{"formula": "Zr₂V₄TaMoGe₄", "sg": "No. 107", "xc": "PET-OMAD-S (machine-learned potential)", "lowest optical phonon frequency at Γ (imaginary shown as negative) [cm⁻¹]": 68.74}
{"formula": "Zn₃CdIr₄Rh₄Al₄", "sg": "No. 215", "case": "on the lattice of Mg3CdIr4Rh4Al4", "xc": "r2SCAN", "remark": "doubtful", "density of states within about 0.4 eV of the Fermi energy [states/eV per atom]": 0.306}